Computed values

## a free-standing (100) film of 4 cation layers cut from monoclinic (P21/c) Hf0.5Zr0.5O2, Hf and Zr in alternate planes, bare
r2SCAN+rVV10 results
remark: not checked against measurements
mean cation–O bond length for 2-coordinate O at the surface: 1.97 Å
avg. Bader charge of surface O (CN = 2): -1.21 e
mean cation–O bond length for 4-coordinate O at the surface: 2.23 Å
avg. Bader charge of surface O (CN = 4): -1.38 e